Relaxed structures from a DFT study of a Si vacancy near the interface of Si2N2O on Si(001)

They can include metastable forms and reference structures, such as a clean host or a free molecule. Learned potentials proposed many of the starting structures, and made any amorphous part.

A periodic cell (H8N50O25Si160, charge -4), relaxed in r2SCAN:
243
Lattice="11.5491 0 0 0 11.5491 0 -0.0578 0.2343 28.0609" pbc="T T T"
O 7.378 7.479 0.105
N 11.328 0.227 0.161
N 3.504 3.325 0.339
Si 9.501 3.902 0.721
Si 6.553 11.482 0.684
Si 1.379 0.336 0.893
Si 5.101 3.685 0.92
Si 5.912 7.627 0.87
Si 1.377 7.775 0.9
Si 9.707 0.095 0.986
Si 10.497 7.808 0.997
Si 2.085 4.022 1.129
Si 1.899 9.814 2.035
Si 5.816 1.806 2.108
Si 9.638 5.867 2.069
Si 5.966 9.645 2.097
Si 9.533 2.061 2.25
Si 5.601 5.7 2.177
Si 9.761 9.673 2.255
Si 1.677 2.093 2.405
Si 1.929 5.984 2.354
Si 7.655 5.82 3.431
Si 3.902 9.764 3.366
Si 3.808 1.929 3.487
Si 7.629 1.993 3.588
Si 11.482 5.787 3.593
Si 7.789 9.628 3.568
Si 0.098 9.752 3.62
Si 11.367 2.041 3.736
Si 3.836 5.933 3.681
Si 3.83 0.049 4.884
Si 3.832 3.89 4.876
Si 7.674 3.948 4.892
Si 7.681 7.711 4.912
Si 11.537 7.771 4.927
Si 3.87 7.907 4.908
Si 7.697 11.587 4.915
Si 11.514 0.082 5.017
Si 11.478 3.953 5.043
Si 1.928 0.083 6.302
Si 5.755 0.07 6.26
Si 9.578 0.057 6.34
Si 1.924 3.912 6.278
Si 5.747 3.949 6.251
Si 9.543 3.948 6.337
Si 1.932 7.797 6.274
Si 5.763 7.817 6.296
Si 9.601 7.767 6.298
Si 5.757 2.019 7.611
Si 1.935 5.845 7.619
Si 5.731 5.861 7.63
Si 1.918 2.011 7.658
Si 9.58 2.007 7.67
Si 9.585 5.859 7.685
Si 1.902 9.71 7.658
Si 5.752 9.732 7.666
Si 9.57 9.687 7.691
Si 3.847 2.041 9
Si 7.65 2.016 9.019
Si 11.526 2.017 9.007
Si 0.003 5.826 8.99
Si 3.823 5.835 9.021
Si 7.642 5.857 9.014
Si 3.826 9.731 9.034
Si 11.528 9.704 9.025
Si 7.648 9.731 9.061
Si -0.001 7.742 10.342
Si 3.821 7.77 10.35
Si -0.019 0.108 10.373
Si 3.829 0.144 10.378
Si 7.647 0.125 10.42
Si -0.013 3.926 10.403
Si 3.815 3.922 10.427
Si 7.648 3.932 10.39
Si 7.635 7.774 10.369
Si 9.604 0.111 11.732
Si 1.908 0.18 11.738
Si 9.583 3.917 11.738
Si 5.714 7.745 11.73
Si 1.913 7.78 11.718
Si 9.604 7.75 11.655
Si 5.716 0.145 11.792
Si 1.886 3.92 11.821
Si 5.739 3.908 11.795
Si 5.663 9.694 13.02
Si 9.638 9.673 12.983
Si 1.909 9.763 12.979
Si 9.641 2.009 13.146
Si 5.718 5.833 13.141
Si 1.912 5.884 13.134
Si 9.558 5.866 13.059
Si 1.878 2.022 13.265
Si 5.718 2.045 13.261
Si 7.661 9.586 14.219
Si 0.013 9.876 14.323
Si 11.469 5.998 14.395
Si 3.751 9.744 14.408
Si 7.74 1.966 14.532
Si 7.66 5.813 14.482
Si 3.828 5.827 14.561
Si 3.793 1.985 14.697
Si 11.477 2.023 14.667
Si 7.68 11.405 15.624
Si 7.569 7.794 15.746
Si -0.011 8.005 15.658
Si -0.032 4.158 15.819
Si 3.697 7.828 15.781
Si 7.809 3.924 15.915
Si 3.675 11.498 15.949
Si 0.027 11.553 15.966
Si 3.765 3.979 16.098
Si 9.556 8.271 16.875
Si 5.795 10.746 16.866
Si 5.606 8.219 17.061
Si 5.873 3.677 17.227
Si 1.77 7.848 17.191
Si 9.444 11.166 17.163
Si 9.735 4.473 17.319
Si 1.717 4.536 17.355
O 9.306 1.048 18.018
N 1.568 6.178 17.988
N 9.121 9.635 18.044
N 1.73 9.228 18.097
N 6.09 2.208 18.268
H 10.026 3.409 18.302
O 5.338 7.298 18.433
O 1.375 3.352 18.472
Si 9.81 6.665 18.454
N 6.28 4.711 18.618
Si 6.142 0.505 18.722
N 1.687 0.489 18.925
N 8.28 7.195 19.076
Si 1.393 10.311 19.285
Si 5.433 5.986 19.405
Si 8.833 1.489 19.492
Si 1.63 2.112 19.502
Si 6.597 3.29 19.52
Si 8.312 8.885 19.466
N 11.07 7.211 19.595
N 4.865 11.251 19.632
Si 1.108 6.546 19.651
Si 3.302 0.354 19.759
N 7.499 0.487 19.876
N 3.332 2.082 19.902
N 4.029 5.156 19.933
H 7.893 6.694 19.869
O 6.821 9.398 19.934
N 8.2 3.036 19.998
O 0.021 9.926 20.096
N 2.387 7.413 20.396
O 10.092 1.209 20.475
Si 4.037 3.498 20.61
N 2.591 10.532 20.603
N 1.158 5.244 20.745
Si 10.914 8.555 20.667
Si 5.492 10 20.741
O 5.639 3.157 20.836
O 6.244 6.449 20.818
N 9.262 8.833 20.921
N 0.794 2.459 21.036
Si 2.841 5.693 21.121
N 4.757 8.588 21.483
Si 7.487 0.323 21.587
Si 10.821 2.087 21.635
Si 8.394 3.261 21.708
O 9.999 3.501 21.849
Si 1.34 3.928 21.772
N 3.021 3.977 21.834
Si 3.088 8.073 21.788
N 6.034 11.108 21.997
Si 5.916 7.431 22.1
O 0.016 8.266 22.148
H 7.632 4.411 22.174
Si 2.416 10.717 22.24
N 8.705 10.97 22.349
N 8.016 1.756 22.507
Si 8.705 9.283 22.461
N 3.033 6.549 22.614
N 7.208 8.438 22.737
O 1.071 11.382 22.827
O 3.603 11.646 22.782
N 2.579 9.213 22.968
Si 5.13 0.268 23.226
N 10.739 1.4 23.24
H 6.03 2.506 23.3
Si 9.124 0.704 23.413
N 5.176 1.977 23.393
N 0.811 4.243 23.466
N 5.402 6.366 23.478
H 6.807 8.808 23.6
Si 11.144 8.08 23.704
Si 0.817 1.044 23.867
O 7.97 6.057 23.876
N 10.564 6.501 23.915
N 9.763 9.12 23.905
N 2.211 2.076 23.954
Si 3.786 5.921 23.992
Si 3.885 2.564 24.287
Si 11.346 5.109 24.44
N 3.52 4.256 24.451
Si 1.908 3.629 24.637
Si 6.544 5.951 24.611
Si 2.232 9.331 24.612
Si 9.243 5.957 24.815
N 0.906 8.203 24.841
N 5.426 11.315 24.833
N 8.524 11.548 24.913
N 9.89 4.365 25.025
H 1.84 10.669 24.953
H 5.19 10.382 25.146
O 6.571 4.449 25.225
Si 9.222 10.018 25.268
O 0.573 0.685 25.443
N 3.235 6.709 25.462
O 3.51 9.243 25.697
O 6.459 7.077 25.799
N 0.636 5.568 25.921
Si 1.533 6.978 25.884
N 4.126 2.035 25.968
Si 5.424 0.946 26.069
N 6.867 1.935 26.148
O 8.088 9.178 26.1
O 8.954 6.694 26.24
N 9.796 1.734 26.316
N 1.629 3.24 26.319
O 10.416 10.478 26.287
Si 8.264 0.966 26.365
Si 9.769 3.431 26.441
Si 10.982 0.469 26.533
Si 6.883 3.603 26.595
Si 7.723 7.694 26.606
Si 3.581 7.912 26.644
Si 2.939 2.428 27.127
Si 0.798 4.418 27.251
N 8.376 3.874 27.361
N 2.011 7.698 27.392
O 5.458 11.645 27.471
O 5.786 4.209 27.576
N 10.795 3.958 27.701
O 4.741 8.024 27.734
H 10.02 8.205 27.653
O 2.396 1.013 27.782
N 8.152 0.278 28.004

A periodic cell (H8N50O25Si160, charge +2), relaxed in r2SCAN:
243
Lattice="11.5491 0 0 0 11.5491 0 -0.0578 0.2343 28.0609" pbc="T T T"
O 7.311 7.432 0.096
N 11.333 0.234 0.158
N 3.496 3.356 0.345
Si 6.52 11.49 0.649
Si 9.49 3.903 0.716
Si 5.842 7.655 0.827
Si 1.391 0.354 0.882
Si 5.098 3.715 0.915
Si 1.396 7.802 0.883
Si 9.706 0.102 0.985
Si 10.499 7.805 0.99
Si 2.075 4.041 1.139
Si 1.922 9.829 2.045
Si 5.818 1.82 2.096
Si 9.641 5.867 2.086
Si 5.968 9.652 2.09
Si 5.573 5.731 2.174
Si 9.544 2.064 2.258
Si 9.779 9.676 2.252
Si 1.689 2.1 2.414
Si 1.951 6.005 2.358
Si 7.651 5.821 3.445
Si 3.925 9.764 3.397
Si 3.829 1.924 3.494
Si 7.638 1.988 3.588
Si 11.504 5.783 3.603
Si 7.804 9.619 3.565
Si 0.117 9.756 3.624
Si 3.847 5.927 3.713
Si 11.383 2.05 3.753
Si 3.873 0.056 4.905
Si 3.877 3.875 4.901
Si 7.699 3.933 4.907
Si 7.719 7.708 4.922
Si 0.027 7.771 4.931
Si 3.914 7.897 4.942
Si 7.736 11.585 4.916
Si 0.003 0.084 5.027
Si 11.518 3.954 5.067
Si 1.972 0.078 6.314
Si 5.811 0.071 6.281
Si 1.973 3.889 6.301
Si 5.795 3.912 6.298
Si 1.971 7.789 6.295
Si 5.825 7.804 6.337
Si 9.647 7.754 6.314
Si 9.579 3.937 6.359
Si 9.619 11.6 6.35
Si 2.007 5.826 7.638
Si 1.983 1.991 7.693
Si 5.834 1.984 7.695
Si 9.638 1.992 7.702
Si 5.821 5.826 7.671
Si 9.646 5.845 7.719
Si 1.961 9.707 7.678
Si 5.835 9.745 7.696
Si 9.636 9.682 7.707
Si 0.043 1.986 9.039
Si 0.08 5.797 9.008
Si 3.908 5.811 9.033
Si 0.046 9.695 9.043
Si 3.899 9.736 9.043
Si 3.897 1.995 9.068
Si 7.756 1.983 9.114
Si 7.731 5.826 9.093
Si 7.734 9.74 9.099
Si 0.091 7.726 10.338
Si 3.94 7.768 10.32
Si 0.092 3.889 10.431
Si 7.696 7.787 10.399
Si 0.057 11.628 10.421
Si 3.875 0.096 10.472
Si 7.793 0.088 10.54
Si 3.928 3.907 10.453
Si 7.799 3.893 10.509
Si 9.684 7.721 11.63
Si 2.049 7.757 11.663
Si 5.807 0.136 11.835
Si 1.999 3.887 11.831
Si 5.849 3.904 11.844
Si 5.777 7.774 11.775
Si 1.923 0.103 11.863
Si 9.784 3.856 11.887
Si 9.788 11.598 11.904
Si 2.036 5.89 13.077
Si 9.71 5.894 13.082
Si 9.778 9.535 13.089
Si 1.922 9.623 13.081
Si 5.714 9.724 13.101
Si 5.853 5.854 13.16
Si 2.045 2.012 13.318
Si 5.87 2.023 13.297
Si 9.898 1.935 13.373
Si 7.75 9.55 14.226
Si 0.109 6.382 14.327
Si 3.925 5.797 14.518
Si 7.806 5.834 14.491
Si 0.123 8.962 14.489
Si 3.759 9.806 14.495
Si 7.89 1.98 14.58
Si 3.949 2.018 14.742
Si 0.288 2.243 14.906
Si 7.787 11.392 15.589
Si 3.854 7.821 15.695
Si 0.089 4.506 15.789
Si 7.726 7.802 15.77
Si 7.889 3.948 15.913
Si 3.864 4.015 16.113
Si 3.924 11.588 16.116
Si 0.097 9.932 16.713
Si 5.982 10.672 16.913
Si 9.62 8.521 17.041
Si 5.729 8.171 17.084
Si 1.089 0.815 17.231
Si 5.954 3.67 17.211
Si 2.072 7.728 17.199
Si 9.803 4.531 17.256
Si 1.832 4.663 17.316
Si 9.243 11.045 17.41
N 2.768 0.255 17.479
N 1.305 9.128 17.815
N 1.701 6.297 18.03
O 9.357 0.992 18.076
N 6.125 2.153 18.193
H 10.141 3.503 18.272
N 8.863 9.628 18.282
Si 9.82 6.655 18.409
O 5.328 7.225 18.399
O 1.346 3.71 18.546
N 6.298 4.661 18.645
Si 6.177 0.47 18.733
N 8.252 7.136 18.975
Si 3.281 0.289 19.227
Si 1.351 2.302 19.361
Si 5.446 5.933 19.413
Si 6.564 3.204 19.5
Si 1.399 9.443 19.543
Si 8.817 1.464 19.553
N 3.059 1.977 19.639
H 7.852 6.46 19.617
Si 8.158 8.751 19.605
N 4.827 11.219 19.559
Si 1.073 6.578 19.7
N 10.975 7.021 19.658
N 7.49 0.443 19.89
N 4.019 5.096 19.895
N 8.154 3 20.018
O 6.699 9.325 19.974
O 11.414 9.641 20.041
N 2.042 7.979 20.229
N 2.242 10.801 20.194
Si 3.901 3.285 20.445
O 10.062 1.185 20.528
O 5.473 2.927 20.683
N 1.301 5.373 20.811
O 6.197 6.471 20.806
Si 10.722 8.344 20.766
Si 5.426 10.026 20.751
N 0.622 2.596 20.941
N 9.092 8.624 21.04
Si 2.989 5.421 21.214
N 4.648 8.592 21.397
Si 7.462 0.282 21.616
Si 10.722 2.122 21.687
Si 3.003 8.136 21.718
Si 8.29 3.236 21.75
N 2.967 3.787 21.751
Si 1.251 3.947 21.787
O 9.883 3.528 21.894
Si 2.299 10.889 21.963
N 5.984 11.11 21.977
Si 5.834 7.447 22.1
H 7.431 4.344 22.153
O 11.475 8.165 22.177
O 3.568 0.211 22.371
N 3.04 6.586 22.45
N 8.69 10.928 22.35
N 7.968 1.714 22.52
Si 8.597 9.248 22.561
O 1.015 11.55 22.644
N 2.441 9.366 22.739
N 7.057 8.482 22.793
Si 5.007 0.344 23.119
N 10.682 1.427 23.272
N 5.101 2.045 23.312
Si 9.084 0.674 23.446
H 6.012 2.473 23.421
N 0.767 4.274 23.442
N 5.341 6.366 23.44
H 6.627 8.837 23.649
Si 11.059 8.063 23.748
O 7.917 6.036 23.836
Si 0.783 1.068 23.862
N 2.176 2.101 23.94
N 10.497 6.493 23.943
Si 3.737 5.978 23.965
N 9.684 9.093 23.951
Si 3.852 2.618 24.276
N 3.446 4.314 24.354
Si 2.17 9.409 24.449
Si 11.294 5.118 24.459
Si 1.861 3.654 24.641
Si 6.495 5.954 24.59
N 5.225 11.387 24.731
Si 9.168 5.92 24.815
N 0.903 8.237 24.75
H 1.802 10.756 24.765
N 8.464 11.526 24.928
N 9.857 4.343 25.022
H 5.079 10.433 25.035
O 6.523 4.455 25.211
Si 9.171 10.009 25.323
O 0.552 0.663 25.421
N 3.188 6.771 25.39
O 3.452 9.282 25.518
O 6.397 7.106 25.743
N 4.12 2.121 25.948
N 0.625 5.596 25.902
Si 1.5 7.029 25.854
Si 5.379 0.974 26.025
N 6.841 1.94 26.108
O 8.043 9.172 26.146
O 8.868 6.657 26.232
N 9.781 1.716 26.302
N 1.616 3.277 26.315
O 10.394 10.474 26.293
Si 8.236 0.973 26.377
Si 9.751 3.411 26.445
Si 10.971 0.462 26.535
Si 6.859 3.608 26.586
Si 7.656 7.676 26.602
Si 3.547 8.007 26.56
Si 2.933 2.469 27.129
Si 0.779 4.45 27.258
N 1.992 7.776 27.337
N 8.355 3.849 27.363
O 5.452 11.637 27.403
O 5.778 4.238 27.57
H 10.018 8.16 27.641
N 10.78 3.965 27.691
O 4.708 8.128 27.651
O 2.4 1.044 27.764
N 8.132 0.297 28.012

A periodic cell (H8N50O25Si160), relaxed in r2SCAN:
243
Lattice="11.5491 0 0 0 11.5491 0 -0.0578 0.2343 28.0609" pbc="T T T"
O 7.311 7.45 0.092
N 11.335 0.233 0.151
N 3.498 3.362 0.342
Si 6.521 11.496 0.646
Si 9.494 3.903 0.715
Si 5.837 7.664 0.818
Si 1.391 0.36 0.878
Si 5.097 3.716 0.921
Si 1.395 7.807 0.875
Si 9.708 0.104 0.978
Si 10.497 7.81 0.99
Si 2.074 4.045 1.134
Si 1.919 9.835 2.044
Si 5.815 1.824 2.103
Si 9.638 5.87 2.085
Si 5.963 9.659 2.089
Si 5.569 5.739 2.172
Si 9.541 2.065 2.258
Si 9.776 9.681 2.252
Si 1.686 2.105 2.414
Si 1.947 6.009 2.354
Si 7.647 5.828 3.447
Si 3.92 9.771 3.401
Si 3.823 1.929 3.503
Si 7.637 1.994 3.594
Si 11.5 5.789 3.605
Si 7.799 9.627 3.567
Si 0.113 9.762 3.625
Si 3.841 5.935 3.713
Si 11.38 2.055 3.755
Si 7.728 0.041 4.925
Si 3.865 0.062 4.916
Si 3.868 3.885 4.908
Si 7.691 3.941 4.914
Si 7.713 7.716 4.927
Si 0.021 7.778 4.936
Si 3.906 7.904 4.946
Si -0.005 0.088 5.032
Si 11.509 3.96 5.07
Si 1.96 0.081 6.324
Si 5.804 0.079 6.295
Si 1.961 3.896 6.31
Si 5.784 3.924 6.308
Si 1.963 7.794 6.303
Si 5.817 7.814 6.343
Si 9.64 7.761 6.321
Si 9.612 0.057 6.361
Si 9.572 3.946 6.368
Si 1.994 5.833 7.649
Si 1.965 1.996 7.702
Si 5.82 1.997 7.707
Si 9.627 1.999 7.714
Si 5.807 5.842 7.683
Si 9.637 5.855 7.729
Si 1.949 9.711 7.691
Si 5.824 9.75 7.711
Si 9.628 9.687 7.719
Si 0.068 5.806 9.026
Si 3.892 5.822 9.046
Si 0.027 1.99 9.059
Si 3.877 1.999 9.076
Si 7.743 2 9.127
Si 7.72 5.842 9.104
Si 0.035 9.698 9.063
Si 3.886 9.739 9.058
Si 7.727 9.745 9.116
Si 3.909 7.774 10.345
Si 0.077 3.899 10.449
Si 0.078 7.732 10.366
Si 7.693 7.794 10.425
Si 0.039 11.629 10.444
Si 3.85 0.101 10.485
Si 7.776 0.1 10.548
Si 3.906 3.913 10.458
Si 7.792 3.916 10.523
Si 9.679 7.738 11.673
Si 2.023 7.781 11.708
Si 5.786 0.13 11.839
Si 5.829 3.893 11.841
Si 5.759 7.773 11.784
Si 1.906 0.099 11.888
Si 1.985 3.9 11.851
Si 9.772 3.883 11.914
Si 9.758 11.613 11.92
Si 2.002 5.902 13.115
Si 9.718 5.92 13.142
Si 1.829 9.634 13.143
Si 9.716 9.56 13.128
Si 5.673 9.721 13.108
Si 5.827 5.837 13.153
Si 2.025 2.025 13.325
Si 5.872 2.015 13.3
Si 9.893 1.957 13.377
Si 7.682 9.504 14.256
Si 0.118 6.444 14.425
Si 3.911 5.812 14.529
Si 7.767 5.784 14.486
Si 3.72 9.809 14.496
Si 7.885 1.911 14.592
Si -0.005 9.083 14.62
Si 3.947 2.014 14.735
Si 0.275 2.236 14.921
Si 7.874 11.324 15.635
Si 3.781 7.832 15.713
Si 0.07 4.483 15.782
Si 7.63 7.721 15.777
Si 7.888 3.891 15.905
Si 3.855 4.014 16.109
Si 4.003 11.584 16.121
Si 0.106 10.213 16.754
Si 9.594 8.369 16.901
Si 6.036 10.636 16.904
Si 1.882 7.739 17.077
Si 5.668 8.143 17.081
Si 5.949 3.644 17.205
Si 1.215 0.78 17.257
Si 9.796 4.474 17.27
Si 1.813 4.671 17.309
Si 9.439 10.942 17.354
N 2.924 0.294 17.509
N 1.227 9.162 17.794
N 1.661 6.309 17.999
O 9.387 0.916 18.064
N 6.127 2.127 18.196
H 10.16 3.385 18.213
N 8.902 9.518 18.205
Si 9.77 6.615 18.382
O 5.309 7.217 18.421
O 1.4 3.73 18.573
N 6.3 4.635 18.638
Si 6.213 0.437 18.717
N 8.23 7.047 19.064
Si 3.348 0.303 19.234
Si 1.401 2.292 19.341
Si 5.473 5.921 19.407
Si 8.853 1.418 19.51
Si 6.582 3.18 19.488
Si 8.185 8.714 19.547
Si 1.409 9.454 19.512
N 10.97 7.035 19.619
N 4.875 11.211 19.581
N 3.104 1.983 19.679
Si 1.066 6.587 19.663
N 7.515 0.421 19.887
N 4.039 5.092 19.895
H 7.973 6.461 19.85
N 8.18 2.964 19.989
O 6.731 9.303 19.973
O 11.45 9.666 20.083
N 2.049 7.982 20.207
N 2.279 10.804 20.177
O 10.081 1.17 20.527
Si 3.932 3.3 20.455
O 5.508 2.942 20.702
Si 10.734 8.346 20.733
Si 5.467 10.015 20.741
N 1.305 5.39 20.798
O 6.189 6.448 20.828
N 0.649 2.595 20.934
N 9.109 8.637 21.014
Si 2.993 5.434 21.192
N 4.662 8.598 21.401
Si 7.482 0.281 21.601
Si 10.748 2.118 21.663
Si 8.316 3.222 21.708
Si 3.008 8.141 21.687
N 2.978 3.808 21.756
Si 1.262 3.96 21.762
O 9.905 3.521 21.878
Si 2.314 10.889 21.936
N 6.013 11.098 21.987
H 7.468 4.34 22.109
Si 5.839 7.449 22.092
O 11.475 8.133 22.158
N 8.707 10.93 22.349
O 3.583 0.194 22.388
N 3.048 6.596 22.438
N 7.981 1.717 22.512
Si 8.612 9.246 22.526
O 1.036 11.555 22.633
N 2.439 9.365 22.719
N 7.076 8.472 22.786
Si 5.027 0.332 23.113
N 10.699 1.43 23.262
N 5.117 2.034 23.32
Si 9.098 0.68 23.429
H 6.019 2.488 23.352
N 0.778 4.282 23.438
N 5.343 6.377 23.449
H 6.648 8.842 23.635
Si 11.062 8.053 23.721
Si 0.794 1.069 23.846
O 7.918 6.027 23.845
N 2.19 2.099 23.941
Si 3.737 5.983 23.948
N 10.495 6.488 23.945
N 9.695 9.09 23.935
Si 3.865 2.621 24.265
N 3.459 4.316 24.354
Si 2.168 9.402 24.421
Si 11.299 5.115 24.453
Si 1.873 3.654 24.624
Si 6.493 5.956 24.592
N 0.904 8.228 24.732
N 5.234 11.384 24.736
Si 9.173 5.916 24.818
H 1.786 10.74 24.758
N 8.479 11.529 24.92
N 9.863 4.34 25.025
H 5.07 10.433 25.041
O 6.519 4.459 25.22
Si 9.184 10.007 25.3
O 0.56 0.67 25.413
N 3.185 6.765 25.387
O 3.45 9.279 25.499
Si 1.496 7.031 25.843
O 6.403 7.106 25.751
N 4.127 2.126 25.946
N 0.614 5.605 25.908
Si 5.384 0.977 26.017
N 6.849 1.94 26.108
O 8.059 9.173 26.136
O 8.872 6.654 26.237
N 9.786 1.715 26.304
N 1.622 3.288 26.306
O 10.404 10.472 26.281
Si 8.242 0.969 26.366
Si 9.757 3.409 26.445
Si 10.978 0.46 26.523
Si 3.543 8.009 26.545
Si 6.863 3.606 26.586
Si 7.664 7.682 26.598
Si 2.937 2.477 27.12
Si 0.781 4.455 27.25
N 1.988 7.785 27.328
N 8.361 3.848 27.363
O 5.451 11.647 27.404
O 5.789 4.231 27.581
O 4.703 8.134 27.643
H 10.013 8.168 27.643
N 10.786 3.961 27.693
O 2.4 1.054 27.762
N 8.134 0.296 28.007

A periodic cell (H8N50O25Si160, charge -1, net moment 1 μB), relaxed in r2SCAN:
243
Lattice="11.5491 0 0 0 11.5491 0 -0.0578 0.2343 28.0609" pbc="T T T"
O 7.333 7.444 0.103
N 11.333 0.231 0.168
N 3.505 3.337 0.334
Si 9.498 3.909 0.717
Si 6.531 11.491 0.666
Si 1.392 0.34 0.891
Si 5.101 3.702 0.918
Si 5.868 7.63 0.855
Si 1.382 7.772 0.893
Si 9.707 0.108 0.991
Si 10.492 7.813 0.991
Si 2.082 4.029 1.121
Si 1.919 9.818 2.03
Si 5.827 1.825 2.109
Si 9.641 5.876 2.082
Si 5.97 9.65 2.09
Si 5.587 5.717 2.189
Si 9.545 2.075 2.261
Si 9.777 9.685 2.254
Si 1.692 2.101 2.41
Si 1.944 5.988 2.357
Si 7.661 5.838 3.449
Si 3.918 9.782 3.38
Si 3.83 1.949 3.5
Si 7.642 2.016 3.6
Si 11.5 5.797 3.603
Si 7.803 9.64 3.565
Si 0.119 9.771 3.616
Si 3.842 5.95 3.702
Si 11.388 2.07 3.751
Si 3.863 0.072 4.893
Si 7.73 0.057 4.916
Si 3.872 3.914 4.898
Si 7.703 3.969 4.913
Si 7.717 7.733 4.918
Si 0.025 7.793 4.924
Si 3.9 7.926 4.921
Si 0.001 0.101 5.019
Si 11.517 3.977 5.065
Si 1.966 0.106 6.309
Si 5.795 0.097 6.269
Si 9.617 0.082 6.344
Si 1.97 3.934 6.301
Si 5.788 3.985 6.289
Si 1.967 7.824 6.288
Si 5.808 7.848 6.309
Si 9.646 7.79 6.304
Si 9.583 3.976 6.356
Si 5.814 2.042 7.634
Si 2.003 5.876 7.642
Si 1.974 2.03 7.674
Si 9.633 2.033 7.684
Si 5.801 5.911 7.673
Si 9.651 5.891 7.707
Si 1.951 9.739 7.677
Si 9.631 9.716 7.702
Si 5.814 9.767 7.686
Si 0.037 2.042 9.02
Si 7.714 2.048 9.043
Si 3.903 2.062 9.023
Si 0.076 5.861 9.01
Si 0.037 9.744 9.046
Si 3.885 9.766 9.048
Si 3.892 5.885 9.056
Si 7.731 5.92 9.064
Si 7.717 9.778 9.079
Si 0.051 0.141 10.401
Si 3.893 0.169 10.409
Si 0.068 3.954 10.411
Si 3.894 3.955 10.435
Si 7.73 3.97 10.41
Si 0.083 7.786 10.362
Si 3.892 7.828 10.391
Si 7.758 7.855 10.426
Si 7.752 0.161 10.455
Si 9.672 3.946 11.75
Si 5.814 7.782 11.749
Si 9.74 7.874 11.738
Si 1.974 0.229 11.78
Si 5.804 0.172 11.799
Si 9.71 0.178 11.8
Si 1.976 3.949 11.827
Si 5.821 3.931 11.809
Si 1.979 7.854 11.764
Si 9.616 5.917 13.025
Si 5.828 9.732 13.037
Si 1.967 5.929 13.128
Si 5.787 5.862 13.148
Si 1.958 9.836 13.071
Si 9.887 9.803 13.145
Si 9.825 2.08 13.207
Si 5.857 2.048 13.277
Si 1.913 2.079 13.297
Si 7.83 9.581 14.239
Si 11.507 6.047 14.358
Si 3.877 9.75 14.369
Si 7.901 1.933 14.549
Si 7.737 5.788 14.461
Si 3.877 5.874 14.552
Si 3.886 2.078 14.66
Si 0.267 10.123 14.679
Si 0.058 1.993 14.804
Si 11.498 8.042 15.601
Si 0.004 4.215 15.745
Si 7.63 7.752 15.723
Si 8.066 11.361 15.67
Si 3.751 7.881 15.784
Si 4.178 11.552 15.798
Si 7.864 3.894 15.895
Si 3.814 4.039 16.096
Si 9.56 8.199 16.935
Si 6.124 10.687 16.853
Si 1.727 7.845 17.062
Si 5.681 8.176 17.052
Si 5.911 3.667 17.188
Si 9.776 4.403 17.285
Si 1.726 4.637 17.277
Si 0.713 10.924 17.358
Si 9.716 11.015 17.429
N 1.619 6.283 18.01
N 1.532 9.407 17.966
O 9.336 0.961 18.077
N 6.081 2.165 18.204
H 10.073 3.314 18.242
N 9.107 9.509 18.166
N 1.59 0.568 18.44
O 1.347 3.503 18.433
O 5.332 7.239 18.411
Si 9.744 6.53 18.456
N 6.296 4.659 18.621
Si 6.122 0.469 18.686
N 8.225 7.072 19.101
Si 1.521 2.144 19.289
Si 5.465 5.936 19.393
Si 3.159 0.256 19.466
Si 8.796 1.427 19.516
Si 6.587 3.212 19.478
Si 8.249 8.756 19.522
N 4.765 11.184 19.507
N 3.2 1.972 19.733
Si 1.067 6.526 19.656
N 10.972 7.009 19.66
Si 1.516 9.415 19.682
N 7.434 0.454 19.877
N 4.05 5.08 19.919
H 7.888 6.553 19.904
O 6.767 9.344 19.926
N 8.18 2.984 19.988
O -0.03 9.638 20.145
N 2.049 7.889 20.302
O 10.025 1.11 20.523
Si 3.99 3.305 20.496
N 2.422 10.622 20.509
O 5.569 2.987 20.745
Si 5.432 9.988 20.679
N 1.299 5.283 20.758
O 6.196 6.429 20.828
Si 10.769 8.328 20.762
N 0.694 2.462 20.881
N 9.145 8.675 21.009
Si 2.97 5.393 21.197
N 4.669 8.56 21.388
Si 7.429 0.286 21.586
Si 10.771 2.042 21.617
Si 8.349 3.22 21.703
Si 1.275 3.857 21.723
O 9.957 3.464 21.833
N 2.994 3.769 21.775
Si 3.026 8.081 21.755
N 5.947 11.094 21.939
H 7.567 4.37 22.141
Si 5.847 7.428 22.088
O 11.49 8.12 22.204
Si 2.361 10.761 22.193
N 8.637 10.926 22.357
N 7.966 1.719 22.504
N 3.038 6.522 22.463
Si 8.611 9.243 22.521
O 3.55 11.692 22.679
N 7.083 8.455 22.773
O 1.022 11.401 22.793
N 2.526 9.232 22.91
Si 5.068 0.286 23.177
N 10.698 1.384 23.234
N 5.125 1.994 23.348
Si 9.078 0.672 23.414
H 6.007 2.486 23.36
N 0.765 4.223 23.401
N 5.346 6.363 23.458
H 6.647 8.84 23.612
Si 11.062 8.045 23.76
Si 0.772 1.037 23.874
N 2.161 2.078 23.942
O 7.923 6.04 23.86
N 10.498 6.47 23.95
N 9.692 9.092 23.938
Si 3.742 5.937 23.957
Si 3.84 2.572 24.264
N 3.454 4.276 24.375
Si 11.29 5.07 24.407
Si 1.853 3.636 24.628
Si 6.497 5.957 24.6
Si 2.179 9.336 24.579
Si 9.179 5.908 24.828
N 0.863 8.202 24.831
N 5.366 11.338 24.783
H 1.795 10.68 24.89
N 8.49 11.536 24.925
N 9.848 4.32 25.014
H 5.192 10.393 25.102
O 6.527 4.457 25.223
Si 9.181 10.01 25.303
O 0.551 0.664 25.443
N 3.186 6.744 25.386
O 3.453 9.257 25.663
O 6.408 7.1 25.766
N 4.115 2.067 25.941
N 0.644 5.52 25.857
Si 1.494 6.967 25.859
Si 5.406 0.962 26.038
N 6.853 1.944 26.128
O 8.056 9.17 26.138
O 8.885 6.652 26.246
N 9.786 1.716 26.322
N 1.621 3.23 26.312
O 10.391 10.468 26.301
Si 8.245 0.968 26.374
Si 9.752 3.408 26.447
Si 10.968 0.454 26.546
Si 6.867 3.611 26.592
Si 7.674 7.678 26.606
Si 3.545 7.924 26.61
Si 2.939 2.435 27.123
Si 0.789 4.411 27.239
N 8.362 3.86 27.367
N 1.987 7.666 27.368
O 5.45 11.653 27.437
O 5.785 4.238 27.577
H 10.019 8.176 27.641
N 10.784 3.966 27.689
O 4.702 8.03 27.706
O 2.409 1.018 27.778
N 8.137 0.294 28.015
